Computed values

Bi₂LaO₆ (space group P3̄1m)
functional: r2SCAN
Re εr at 633 nm wavelength: 4.7
imaginary relative permittivity (2nk) at 633 nm: 0.03

IrCeGe (space group Pnma)
functional: r2SCAN
Re εr at 633 nm wavelength: 3.4
imaginary relative permittivity (2nk) at 633 nm: 22

Sc4Sb2TeSe (space group P2/m)
functional: r2SCAN
Re εr at 633 nm wavelength: 5.8
imaginary relative permittivity (2nk) at 633 nm: 8.8

Pt₃PdLa₂P₄ (space group P4̄m2)
functional: r2SCAN
Re εr at 633 nm wavelength: 3.1
imaginary relative permittivity (2nk) at 633 nm: 15

MnCuTe₂ (space group P4̄m2)
functional: r2SCAN+rVV10
Re εr at 633 nm wavelength: 4.5
imaginary relative permittivity (2nk) at 633 nm: 1.3

rock-salt EuS
functional: r2SCAN+rVV10
Re εr at 633 nm wavelength: 2.8
imaginary relative permittivity (2nk) at 633 nm: 2.7

Co₃CrSc₂ (space group P6₃/mmc)
functional: r2SCAN
Re εr at 633 nm wavelength: -2.5
imaginary relative permittivity (2nk) at 633 nm: 25

ZrHf₂Ca₃As₆ (space group C2/m)
functional: r2SCAN
Re εr at 633 nm wavelength: 3.3
imaginary relative permittivity (2nk) at 633 nm: 16

AlZnPd₂ (space group Fm3̄m)
functional: r2SCAN
Re εr at 633 nm wavelength: -9.0
imaginary relative permittivity (2nk) at 633 nm: 3.2

InIr₅Y₂Si₂ (space group P4/mbm)
functional: r2SCAN
Re εr at 633 nm wavelength: 2.7
imaginary relative permittivity (2nk) at 633 nm: 14

InPtPdTi (space group F4̄3m)
functional: r2SCAN
Re εr at 633 nm wavelength: 2.0
imaginary relative permittivity (2nk) at 633 nm: 18

IrNi₂Te₄ (space group C2/m)
functional: r2SCAN
Re εr at 633 nm wavelength: -4.0
imaginary relative permittivity (2nk) at 633 nm: 16

Pd₄Te (space group Fdd2)
functional: r2SCAN
Re εr at 633 nm wavelength: -3.2
imaginary relative permittivity (2nk) at 633 nm: 21

OsNiLuSi₂ (space group I4̄m2)
functional: r2SCAN
Re εr at 633 nm wavelength: -4.7
imaginary relative permittivity (2nk) at 633 nm: 21

HfCu2Zn3 (space group P6/mmm)
functional: r2SCAN
Re εr at 633 nm wavelength: -6.7
imaginary relative permittivity (2nk) at 633 nm: 16

SnAg₄Ba₂Ge₃ (space group P4̄m2)
functional: r2SCAN
Re εr at 633 nm wavelength: -5.3
imaginary relative permittivity (2nk) at 633 nm: 8.0